zinc-blende BeS, +2% uniaxial strain along [001] by r²SCAN => density 2.337 g/cm³, mean distance to the nearest neighbour 2.117 Å, shortest distance from S to its first shell of neighbours 2.117 Å, longest distance from S to its first shell of neighbours 2.117 Å, mean transverse strain -0.539 % [experiment: unstrained BeS (ZnS type, F-43m): density = 2.36 g/cm³]
CdInPd3Si in R3m by r²SCAN => volume 16.6 Å³ per atom
4H-ZnS, +2.4% uniaxial strain along [11-20], other dimensions held by HSE => theoretical band gap 3.29 eV [experiment: unstrained ZnS (4H, P63mc): band gap = 3.85 eV]
rhombohedral Cu2AuLa in R3m by r²SCAN => lowest optical phonon at the zone centre (negative if imaginary) 79.42 cm⁻¹